zircon-type hafnium(IV) silicate, B-N pair (BSi–NO), most stable configuration of each charge state by hybrid DFT (HSE06) (remark: the pair may not be bound; the supercell may bias an open shell's anisotropy; not checked against measurements) -> ε(-1/-2) − E_VBM at ΔV/V = -1.5% (hydrostatic) 3.591 eV, ε(-1/-2) − E_VBM at ΔV/V = +1.5% (hydrostatic) 3.494 eV, (-1/-2) charge transition level above the VBM at -2% biaxial strain in the (001) plane 3.553 eV, (-1/-2) charge transition level above the VBM at +2% biaxial strain in the (001) plane 3.500 eV, thermodynamic transition level (-1/-2) relative to the valence band maximum, uniaxial stress along [100] giving -1% strain, energetically preferred orientation 3.569 eV, thermodynamic transition level (-1/-2) relative to the valence band maximum, uniaxial stress along [100] giving +1% strain, energetically preferred orientation 3.555 eV